{"compound": "La2Ti2O7", "space_group": "C2/m", "system": "(110) surface, 17.3 Å film", "method": "vdW-DF-cx", "conduction band minimum below the vacuum level [eV]": 2.06}
{"compound": "CoCu₂", "space_group": "#225", "method": "MACE-MPA-0 (machine-learned potential)", "lowest zone-center optical phonon frequency (negative if imaginary) [1/cm]": 152.2}
{"compound": "Sr₄Mg₄GaSiSn₂", "space_group": "#6", "method": "PET-OMAD-S (machine-learned potential)", "volume per atom [Å³ per atom]": 27.7}
{"compound": "Zr₃C₂S", "space_group": "#194", "system": "v_Zr[0] center (3-fold site), supercell size: 48 atoms", "method": "DFT (PBEsol)", "electronic DOS in a window of about ±0.4 eV centered on the Fermi energy [states/eV per atom]": 0.211}
{"compound": "RbGeO₆I", "space_group": "#149", "system": "(112̄0) surface, 7.6 Å thin film", "method": "HSE06 hybrid DFT", "computed direct band gap [eV]": 2.836}
{"compound": "TiAl3-type Pd₃In", "system": "Re_Pd center (site 2 of 2), 1 in every 24 substituted", "method": "DFT (PBEsol)", "substitution energy E_sub [eV]": 2.52}
{"compound": "ScRhZn₄", "space_group": "#216", "system": "v_Rh[0] center, supercell size: 24 atoms", "method": "DFT (PBEsol)", "maximum atom-resolved spin moment [μ_B]": 0.082}
{"compound": "Sc₃AsTe", "space_group": "#11", "system": "(010) surface, 7.9 Å thin film", "method": "r2SCAN meta-GGA", "work function [eV]": 3.53}
{"compound": "Pt₃TeSe₃S₂", "space_group": "#8", "method": "HSE06+D3(BJ)", "electronic DOS in a window of about ±0.4 eV centered on the Fermi energy [states/eV per atom]": 0.128}
{"compound": "Pd8Zn3", "space_group": "C2/m", "method": "MS-B86bl", "electronic DOS in a window of about ±0.4 eV centered on the Fermi energy [states/eV per atom]": 0.791}
{"compound": "Cu2ZnSnS4", "space_group": "Pmn21", "system": "Te substituting for S (site 1 of 3), 1 in 16", "method": "SevenNet-0 (machine-learned potential)", "substitution energy E_sub [eV]": 0.77}
{"compound": "CaNi₅Al₇", "space_group": "#44", "system": "v_Ni[0] center (next to 6 Al and 4 Ni), pure-element reservoirs, 26-atom supercell", "method": "MACE-MPA-0 (machine-learned potential)", "E_f [eV]": 1.83}
{"compound": "SrRh₂B₂N", "space_group": "#139", "system": "K_Sr center, 1 in every 5 substituted", "method": "DFT-LDA", "remark": "doubtful: it includes the strain energy of another functional's geometry", "substitution energy E_sub [eV]": 2.55}
{"compound": "Ti₃Zn₂Ga", "space_group": "#123", "system": "(110) surface, 4.0 Å thin film", "method": "DFT (PBEsol)", "surface energy γ [J/m2]": 1.83}
{"compound": "In₄GaAlN₆", "space_group": "#143", "system": "v_In[0] center (site 1 of 2), supercell size: 36 atoms", "method": "DFT (PBEsol)", "net spin magnetic moment per cell [μ_B]": 3, "maximum atom-resolved spin moment [μ_B]": 0.541}
{"compound": "TaCu", "space_group": "P4/nmm", "system": "(001) surface, 15.1 Å film", "method": "HSE06 hybrid DFT", "electronic DOS in a window of about ±0.2 eV centered on the Fermi energy [states/eV per atom]": 0.895}